Calculated properties

[r2SCAN] SrLaO₂(O₂) (Cm), (11-2) surface (remark: may be polar): E_surf = 0.6 J/m²
[r2SCAN] Li₇O₃F (P-3m1): shear elastic modulus = 63 GPa, modulus of elasticity in tension = 150 GPa